Computed values

With HSE06, we obtain for monoclinic Sc₃TeSe [#11] a theoretical bandgap of 0.00 eV.